RbMgCrCl₆ (space group No. 149) | DFT-HSE06 (remark: doubtful: two programs disagree under PBEsol) | mean electron effective mass: 6.34 m_e
BaIrSiO₆ (space group No. 149), +2.25% shear strain between [0001] and [11-20] | DFT (LDA) | density of states within about 0.2 eV of the Fermi level: 0.761 states/eV per atom | spin polarisation near the Fermi level: 14.77 % | largest spin moment on one atom: 0.346 μB
Cu3Sc3SiSe8 (space group P-4) | LC-ωPBE | theoretical band gap: 7.42 eV
LaSc₃As₄Te₄ (space group No. 6) | DFT-HSE06 | formation energy: -1.21 eV/atom